At the HSE06 level, intermetallic Ru2Al3 [No. 139] (-2% [100] uniaxial strain) shows an atomic volume of 13.3 Å^3/atom.
According to OFR2, intermetallic Ti2PtAu [No. 65] has a computed Eg of 0.00 eV.